With LAK on r2SCAN geometries, we obtain for a Ga atom (bonded to 4 O; 3.61 Å from the defect) at interstitial H (charge +1; as a hydroxyl; nearest metals Ga at 2.4 Å, Ga at 2.5 Å, Ga at 2.5 Å, Ga at 2.7 Å and Ga at 2.8 Å) in amorphous Ga2O3 (remark: such values missed their lab check; a learned potential made the glass) a quadrupole coupling C_Q of ⁷¹Ga of -28.5 MHz.
Calculations on the gas-phase DEA reaction CoClBr2 + e⁻ → CoClBr + Br⁻ with CCSD(T)//ωB97X-D3(BJ) (remark: not checked against measurements; some of this molecule's thresholds have a large triples correction) yield a thermochemical threshold energy at 0 K of -1.94 eV.
With RPBE//rev-vdW-DF2, we obtain for the reaction MoF4* → MoF3* + F* on Mo/N-terminated β-Mo2N(001) an activation barrier from the adsorbed reactant of 0.72 eV.
With r2SCAN on HSE06 geometries, we obtain for a pair made of substitutional Mg on the Al site and H at an interstitial site in corundum (Al2O3) (charge +1, spin 1/2, about C1 symmetry, nucleus: O with 3 Al at 1.88 to 1.99 Å, with the most spin) (remark: this charge is never the stable one; in a test radical the isotropic part was over 25% off the all-electron value) an isotropic ¹⁷O hyperfine coupling a of -91.9 MHz and an axial ¹⁷O hyperfine coupling b (A∥ = a + 2b) of -109 MHz.
Calculations on B-doped wurtzite AlN with B on 16.7% of cation sites ((0001) film, -1% biaxial strain, Al40B8N48 SQS cell, homogeneous polarization switching via the h-BN-like structure) with GGA-PBEsol (remark: not checked against measurements) yield a switching barrier of 392.5 meV per formula unit and an energy of the reversed state relative to the start, with the dopants left in place of 1.1 meV per formula unit.
Calculations on N–Si bond cleavage in adsorbed SiN, leaving N* and Si*, on RhAl(110) with mixed Al/Rh termination with RPBE//rev-vdW-DF2 (remark: only an estimate, as no saddle converged) yield an activation barrier from the adsorbed reactant of 1.23 eV.
Calculations on wurtzite-structure AlN containing 8.33 at.% calcium and 8.33 at.% titanium relative to total cations (fully relaxed, single Al40Ca4Ti4N48 SQS, single domain) with r2SCAN meta-GGA (remark: not checked against measurements) yield an elastic constant C11 of 337 GPa, an elastic constant C12 of 137 GPa, an elastic constant C13 of 115 GPa, an elastic constant C33 of 298 GPa and an elastic constant C44 of 103 GPa.
Calculations on a Ga atom (neighbours O at 1.85, 1.86 and 1.88 Å; H at 1.69 and 1.76 Å; nearest metal Ga at 2.86 Å; 1.64 Å from the defect) at an O vacancy holding two H (charge 0; as two H on metals; the missing O was bonded to 3 Ga; nearest metals Ga at 1.6 Å, Ga at 2.0 Å, Ga at 2.1 Å, Ga at 3.5 Å and Ga at 3.5 Å) in amorphous gallium zinc oxide with an atomic Ga:Zn ratio of 5:1 with r2SCAN ΔSCF (remark: not checked against measurements; a learned potential made the glass) yield a core-level Ga 2p binding-energy shift (relative to its element's mean in the defect-free film) of 0.14 eV.
With rev-vdW-DF2, we obtain for Ta(NMe2)5 adsorbed on bare Rh(111) (non-dissociative adsorption, θ = 1.01 nm⁻²) (remark: the same calculation in r2SCAN+rVV10 missed its lab check; at best metastable, as a reacted form is lower in r2SCAN+rVV10) an adsorption energy (negative if bound) of -1.74 eV.
With GGA-PBEsol, we obtain for a single Pd adatom on Si(111), with one CH3 on each top Si atom (unreacted with the surface) (remark: the same calculation in r2SCAN+rVV10 missed its lab check; may include a change of the surface itself; an atom lies within the surface; a lower structure may have been missed) a binding energy against the free atom (positive if bound) of 3.95 eV.
With HSE06 on r2SCAN geometries, we obtain for an O atom (bonded to 1 In, 1 Ga and 1 Zn; to 1 In, 2 Ga and 1 Zn without the defect; 3.89 Å from the defect) at interstitial H (charge -1; as a hydroxyl; nearest metals Zn at 2.6 Å, In at 2.6 Å, In at 2.7 Å, Ga at 3.0 Å and In at 3.4 Å) in a-InGaZnO4 (cooling rate 270 K/ps) (remark: such values missed their lab check; a learned potential made the glass; metals trap two of the electrons, and in HSE06 such forms are almost never as stable as charge +1; the sign means little, as η is near 1) a quadrupole coupling C_Q of ¹⁷O of -4.17 MHz.
Calculations on the gas-phase ion-pair formation e⁻ + WPhF5 → WF5⁻ + Ph⁺ + e⁻ with ωB97M-V//ωB97X-D3(BJ) (remark: not checked against measurements; far from the other functionals) yield a thermochemical threshold energy at 0 K of 8.11 eV.
Calculations on a metal with a share of the trapped electrons at interstitial H (charge -1; with two electrons trapped on metals) in amorphous indium gallium zinc oxide with an atomic ratio of In:Ga:Zn = 2:3:1 with r2SCAN ΔSCF (remark: not checked against measurements; a learned potential made the glass; some sites may ionize in a larger cell; some sites include a lasting rearrangement of the glass; most sites are probably less stable than at charge +1) yield a scatter (1σ) of the core-level Ga 2p binding-energy shift (over 7 sites where that is Ga) of 0.21 eV.
Calculations on zincblende Ge0.5Si0.5 (F-43m) (chemically ordered configuration) with HSE06 hybrid DFT yield a distance from Ge to Si (the 4 nearest Si) of 2.40 Å and a stretching force constant between Ge and Si (the 4 nearest Si) of 7.7 eV/Å².
Calculations on the reaction CHCHCC* → CHCCC* + H* on Al-terminated Al3Ta(110) with harmonic transition-state theory on RPBE//rev-vdW-DF2 (remark: the surface itself rearranges) yield a log10 of the forward rate constant in s⁻¹ (200 °C) of -9.4, a log10 of the forward rate constant in s⁻¹ (300 °C) of -5.5, a log10 of the forward rate constant in s⁻¹ (400 °C) of -2.7 and a log10 of the backward rate constant in s⁻¹ (300 °C, per site at unit coverages) of 6.1.
With HSE06-D3(BJ)//r2SCAN+rVV10, we obtain for the etch step (*NH)2(*O)SiF + H2O(g) → (*NH)(*O)SiF(OH) + *NH2 (H2O breaking the Si-N back bond; NH in place of two of the site's O neighbours) on α-cristobalite SiO2(101) with 4.9 ≡Si-OH per nm² (one OH per surface Si bearing it) (surface unit cell of 1.63 nm²) (remark: r2SCAN+rVV10 missed its lab check on barriers) an activation barrier (from the adsorbed state) of 1.47 eV, a transition-state energy (relative to the separated reactants) of 0.83 eV and a reverse barrier (from an intermediate) of 0.89 eV.